First-principles data

The recoil ejection of Hf from the surface of initially bare amorphous HfO2, then modified (O replaced by 2 F: 0.8 per nm²) (kick along the outward normal to the Hf atom, which has 5 Hf-O and 1 Hf-F bonds to the surface and lies 1.08 Å below the highest atom, 1.19 nm² cell at 0 K) was studied in r²SCAN molecular dynamics (remark: not checked against measurements; may be off, as the trajectory didn't conserve energy well; it passes close to another atom; a learned potential made the glass; from the kinematics of one elastic head-on hit from behind, so not a sputtering threshold), where its kinematic minimum of the He ion energy for producing the threshold recoil equals 222 eV, its kinematic minimum of the Ne ion energy for producing the threshold recoil equals 52.3 eV, its kinematic minimum of the Ar ion energy for producing the threshold recoil equals 31.9 eV, its kinematic minimum of the Kr ion energy for producing the threshold recoil equals 21.9 eV, its kinematic minimum of the Xe ion energy for producing the threshold recoil equals 19.5 eV and its threshold incident electron energy E_th for knock-on ejection equals 848 keV.

The recoil ejection of O from the surface of bare anatase TiO2(001) (O recoil perpendicular to and away from the surface, site 0.92 Å below the outermost atom, 3 O–Ti surface bonds, cell area 1.28 nm², 0 K) was studied in r²SCAN molecular dynamics (remark: not checked against measurements; from the kinematics of one elastic head-on hit from behind, so not a sputtering threshold), where its kinematic minimum of the He ion energy for producing the threshold recoil equals 17.2 eV, its kinematic minimum of the Ne ion energy for producing the threshold recoil equals 11.2 eV, its kinematic minimum of the Ar ion energy for producing the threshold recoil equals 13.5 eV, its kinematic minimum of the Kr ion energy for producing the threshold recoil equals 20.5 eV, its kinematic minimum of the Xe ion energy for producing the threshold recoil equals 28.5 eV and its threshold incident electron energy E_th for knock-on ejection equals 74.9 keV.

Within r²SCAN molecular dynamics, the recoil ejection of Cl from the surface of initially bare cubic TaN(100), then modified (added Cl: 1.3 per nm²) (Cl knocked outward at 0° to the surface normal, no atom higher, 1 Cl-Ta bond to the substrate, 0.77 nm² supercell at 0 K) (remark: not checked against measurements; the fragment may still share charge with the slab where its flight was stopped; from the kinematics of one elastic head-on hit from behind, so not a sputtering threshold) is found to have a kinematic minimum of the He ion energy for producing the threshold recoil of 12.4 eV, a kinematic minimum of the Ne ion energy for producing the threshold recoil of 4.90 eV, a kinematic minimum of the Ar ion energy for producing the threshold recoil of 4.54 eV, a kinematic minimum of the Kr ion energy for producing the threshold recoil of 5.42 eV, a kinematic minimum of the Xe ion energy for producing the threshold recoil of 6.76 eV and a threshold incident electron energy E_th for knock-on ejection of 68.5 keV.